monoclinic NpBa2Cs2O6 (C2/m) / r2SCAN meta-GGA / mean atomic volume: 23 Å^3/atom
cubic AlIrZrMg (F-43m) / r2SCAN meta-GGA / ratio of bulk to shear moduli (K/G): 2.23 / speed of sound (longitudinal): 5.35 km/s / transverse speed of sound: 2.84 km/s / vm: 3.17 km/s / θD: 370 K / lower limit of lattice thermal conductivity: 0.94 W/m-K
tetragonal CrMo3Nb4 (P4/mmm) / r2SCAN meta-GGA / mean atomic volume: 16 Å^3/atom
monoclinic chromium sesquiselenide (C2/m) / r2SCAN meta-GGA / elastic stiffness C46: -1.6 GPa
orthorhombic Au6Cu6Sc (Immm) / r2SCAN meta-GGA / N(EF) with SOC: 0.37 per eV per atom
MgTi8O16 (P1) / r2SCAN+U / ratio of bulk to shear moduli (K/G): 2.11 / speed of sound (longitudinal): 7.73 km/s / transverse speed of sound: 4.16 km/s / vm: 4.65 km/s / θD: 625 K / lower limit of lattice thermal conductivity: 1.8 W/m-K
orthorhombic CoFe3 (Cmme) / r2SCAN meta-GGA / Fermi-level DOS projected onto Fe 3d orbitals (per eV per Fe atom): 0.53 / Fermi-level DOS projected onto Co 3d orbitals (per eV per Co atom): 0.49
orthorhombic Al2Zn3Ca (Cmcm) / r2SCAN meta-GGA / ε2^inter(0.5 eV): 34 / ε2^inter(0.75 eV): 38 / ε2^inter(1 eV): 36 / ε2^inter(1.25 eV): 39 / ε2^inter(1.5 eV): 48 / ε2^inter(2 eV): 42
triclinic Ti2YBa3O8 (P-1) / r2SCAN+U / EFG Vzz (Y): -3.54 ×10²¹ V/m² / asymmetry parameter of the electric field gradient at Y: 0.69
orthorhombic KGdCO3F2 (Fddd) / r2SCAN meta-GGA / Gd local moment: 6.86 μB
orthorhombic CuLuBaTe2Se (Cmcm) / r2SCAN+rVV10 / mean atomic volume: 28 Å^3/atom
hexagonal Pb3CuLa5 (P63/mcm) / r2SCAN meta-GGA / mean Bader charge on lanthanum atoms: 1.28 e / mean Bader charge on copper atoms: -1.00 e / mean Bader charge on lead atoms: -1.80 e
orthorhombic GaZn2AuBa (Imm2) / r2SCAN meta-GGA / color coordinate L*: 84 / color coordinate a*: 3 / CIE b*: 2 / C* value in CIELAB color space: 4
TaNbAl2 (P4/mmm) / r2SCAN meta-GGA / Fermi-level DOS projected onto Ta 5d orbitals (per eV per Ta atom): 0.64 / Fermi-level DOS projected onto Nb 4d orbitals (per eV per Nb atom): 0.61 / Fermi-level DOS projected onto Al 3p orbitals (per eV per Al atom): 0.11
rhombohedral WHfNa2O6 (R-3) / r2SCAN meta-GGA / spin-orbit-corrected cohesive energy E_coh: 6.02 eV atom⁻¹
orthorhombic MoWO6 (Amm2) / GW (G0W0@r2SCAN) / computed lowest direct bandgap: 3.10 eV / quasiparticle renormalization factor Z at the VBM: 0.73 / CBM quasiparticle weight Z: 0.78 / computed band gap in the presence of spin-orbit coupling: 2.94 eV / computed minimum vertical band gap in the presence of SOC: 3.09 eV
tetragonal VIn2F4 (I4/mmm) / r2SCAN+U / 5s-projected electron count per In site in the occupied bands: 1.8 / centroid of the occupied In 5s PDOS (E_VBM = 0): -3.68 eV / 5p-projected electron count per In site in the occupied bands: 0.5 / centroid of the occupied In 5p PDOS (E_VBM = 0): -5.85 eV / 3d-projected electron count per V site in the occupied bands: 3.4 / centroid of the occupied V 3d PDOS (E_VBM = 0): -0.81 eV
trigonal GaLiP2Se6 (P-31c) / r2SCAN+rVV10 / mean Bader charge on lithium atoms: 0.89 e / mean Bader charge on gallium atoms: 1.10 e / mean Bader charge on phosphorus atoms: 0.40 e / mean Bader charge on selenium atoms: -0.47 e
orthorhombic La2LiRbS4 (Cmcm) / r2SCAN+rVV10 shifted to the HSE06 gap / static refractive index n(0): 2.20 / electronic part of the relative permittivity (εel): 4.83 / 589 nm refractive index: 2.31 / zero-frequency electronic birefringence Δn(0): 0.041 / birefringence Δn at 589 nm: 0.050 / Abbe number: 14
tetragonal Ag2Mg2Sr (I4/mmm) / r2SCAN meta-GGA (remark: metallic, and in good metals electrons carry most of the heat) / ratio of bulk to shear moduli (K/G): 2.86 / speed of sound (longitudinal): 3.68 km/s / transverse speed of sound: 1.80 km/s / vm: 2.02 km/s / θD: 206 K / lower limit of lattice thermal conductivity: 0.47 W/m-K
Zn4MnTe5 (I-4) / r2SCAN+rVV10 / minimum zinc–tellurium bond distance d_min: 2.64 Å / minimum manganese–tellurium bond distance d_min: 2.71 Å
La2NiRuB2N2 (P-4m2) / r2SCAN meta-GGA / interband ε2 averaged over 800–2500 nm: 14
monoclinic InNiLa4 (P21/m) / r2SCAN meta-GGA / bulk modulus B: 32 GPa
cubic caesium lead chloride (Pm-3m) / r2SCAN+rVV10 / pressure derivative of the band gap: -176 meV/GPa / computed dE_g/d ln V: 4.70 eV / computed derivative of the smallest direct gap with respect to ln V: 4.70 eV / B: 26.8 GPa; vs experiment: bulk modulus = 20.5 GPa (cubic perovskite, single crystal, 323 K, adiabatic, Hill average from single-crystal elastic constants, ultrasonic pulse)